Calculated properties

Pb2SnSSe2(100) (Imm2, No. 44), 6.3-Å-thick slab by PBEsol => valence band maximum below the vacuum level 4.44 eV
intermetallic SrAu2Cu (R-3m, No. 166), copper-site silver (AgCu), sublattice concentration 1/8 by r2SCAN => a-axis lattice constant 4.483 Å, unit-cell edge length c 15.79 Å, mean dopant-site bond length (CN = 6) 2.749 Å, volumetric strain based on volume per atom 1.003 %
Sc2ZrNiCu2Al3 (Amm2, No. 38), neutral scandium-on-copper antisite defect (ScCu), periodic cell with 36 atoms by HSE06 => DOS near EF (about ±0.4 eV) 0.499 states/eV per atom
intermetallic Nb3In (P4/mmm, No. 123), neutral vacant niobium site (VNb) (14-fold site), periodic cell with 32 atoms by HSE06 => DOS near EF (about ±0.4 eV) 0.533 states/eV per atom